compound	system	theory	remark	thermochemical reaction threshold ΔE(0 K) [eV]
gas-phase dissociative electron attachment e⁻ + SiPhF2 → SiPhF + F⁻	-	B2GP-PLYP-D3(BJ)//ωB97X-D3(BJ)	not checked against measurements	1.69
gas-phase dissociative ionization e⁻ + Ga(allyl)Me2 → Ga(allyl)Me + CH3⁺ + 2 e⁻	-	PBE0-D3(BJ)//ωB97X-D3(BJ)	not checked against measurements	13.06
gas-phase dissociative ionization e⁻ + Mo(NtBu)(NH2)2 → Mo(NtBu)(NH2)⁺ + NH2 + 2 e⁻	-	ωB97M-V//ωB97X-D3(BJ)	not checked against measurements; a ground state's spin is unsure	10.08
electron-induced cleavage of a free GaH₃(C₂H₄) molecule into neutral GaH₃, the C₂H₄⁺ fragment ion and 2 outgoing electrons	-	PBE0-D3(BJ)//ωB97X-D3(BJ)	not checked against measurements	10.60
electron-impact fragmentation of GeH₂(OH₂) gas into the cation GeH(OH₂)⁺ and the atomic anion H⁻	-	PBE0-D3(BJ)//ωB97X-D3(BJ)	not checked against measurements	8.79
the gas-phase dissociative electron attachment e⁻ + AlOF2 → AlF2 + O⁻	-	PBE0-D3(BJ)//ωB97X-D3(BJ)	not checked against measurements	3.04
the gas-phase dissociative electron attachment e⁻ + MoCl5(NCO) → MoCl4(NCO) + Cl⁻	-	PBE0-D3(BJ)//ωB97X-D3(BJ)	not checked against measurements	-2.11
fragmentation of gaseous CHF₂OCH₃ into CHF₂ and OCH₃⁻ upon electron capture	parent molecule: difluoromethyl methyl ether	B2GP-PLYP-D3(BJ)//ωB97X-D3(BJ)	not checked against measurements	2.72
dissociative electron attachment to gas-phase TiCl₃Br yielding TiCl₃⁻ + Br	-	CCSD(T)//ωB97X-D3(BJ)	not checked against measurements; some of this molecule's thresholds have a large triples correction	1.34
gas-phase dissociative ionization e⁻ + MoCp(allyl)(CO) → MoCp(CO)⁺ + allyl + 2 e⁻	-	ωB97M-V//ωB97X-D3(BJ)	not checked against measurements; a ground state's spin is unsure	9.77
e + SiS → Si+ + S- + e (ion-pair production, gas phase)	-	ωB97M-V//ωB97X-D3(BJ)	not checked against measurements	12.16
the gas-phase dissociative ionization e⁻ + Ni(CO)2(NMe3) → Ni(CO)2⁺ + NMe3 + 2 e⁻	-	ωB97M-V//ωB97X-D3(BJ)	not checked against measurements; far from the other functionals; the double hybrid and the other functionals disagree	8.20